Calculated properties

Within ωB97X-D3(BJ), the transition state of the gas-phase abstraction Mo(PhEt)2 + H → Mo(cyclo[C(CHCH3)CHCHCHCHCH])(PhEt) + H2 (doublet path; PhEt: ethylbenzene) is found to have a C-H distance (breaking bond) of 1.32 Å, a C-H Mayer bond order (breaking bond) of 0.50, a H-H distance (forming bond) of 0.97 Å and a H-H Mayer bond order (forming bond) of 0.47.

Within r2SCAN+rVV10, Sn(NMe2)4 adsorbed on a free monolayer of MoS2, with one top S in 16 missing (adsorbed without dissociation, 0.72/nm²) is found to have a deformation energy of the surface of 0.00 eV, a deformation energy of the adsorbate of 0.16 eV, an interaction energy of the deformed adsorbate and surface of -0.94 eV and a nonlocal dispersion term of the adsorption energy of -0.70 eV.

Within HSE06, C on N's site next to P on Si's site in beta-Si3N4 [P63/m] (charge -1, spin 1/2, on the N site with 3 Si at a mean 1.74 Å, about Cs symmetry, nucleus: Si with 4 N at 1.68 to 1.74 Å, 3.0 Å from the atom with the most spin, mean of 2 alike) (remark: this charge is never the stable one; the isotropic part lacks core polarization) is found to have a principal ²⁹Si hyperfine value (smallest in size) of -82.9 MHz, a principal ²⁹Si hyperfine value (middle in size) of -83.8 MHz and a principal ²⁹Si hyperfine value (largest in size) of -103 MHz.

SnO2 (P42/mnm) with a substitutional tantalum concentration of 1.1×10²¹ cm⁻³ (4.17% of the tin positions) (periodically doped with neutral impurities, r2SCAN cell parameters from before doping, excluding SOC) was studied in r2SCAN (remark: not checked against measurements), where its band velocity relative to the undoped band's (corrected for the array's band folding, at the Fermi surface) equals 0.96, its spectral weight kept by the unfolded band (at the Fermi surface) equals 97 %, its share of the band on Ta (at the Fermi surface) equals 0.7 % and its share of the band on the replaced atom before doping (at the Fermi surface) equals 2.2 %.

Within HISS, V_O with added S near the a-Al2O3/a-InGa3Zn2O8 interface (d_int = 0.3 Å (in a-InGa3Zn2O8, from interface #1)) (remark: one site in one model; a metastable level in HSE06; the glass itself may hold the carrier; includes a wider rearrangement of the stack; the same calculation in HSE06 missed its lab check) is found to have a transition level above valence band of amorphous InGa3Zn2O8 (+2/+1) of 3.14 eV.

Within scalar-relativistic r2SCAN, a pair of neutral He and B atoms in vacuum (most stable electronic state found) is found to have an energy of the next electron configuration found above the lowest (2.2 Å apart) of 0.39 eV, an energy of the next electron configuration found above the lowest (2.4 Å apart) of 0.23 eV and an energy of the next electron configuration found above the lowest (2.6 Å apart) of 0.14 eV.

Al5Mo [R-3c] was studied in r2SCAN + Boltzmann transport (remark: this method missed its lab check), where its phonon-limited resistivity at 373 K (along a) equals 26.2 μΩ cm, its phonon-limited resistivity at 373 K (along c) equals 26.1 μΩ cm and its phonon-limited resistivity at 373 K (averaged over directions) equals 26.2 μΩ cm.

Within ωB97M-V//ωB97X-D3(BJ), the gas-phase dissociation TiCl3(NCO)⁻ → TiCl2(NCO) + Cl⁻ (remark: not checked against measurements) is found to have a dissociation energy at 0 K of 3.20 eV.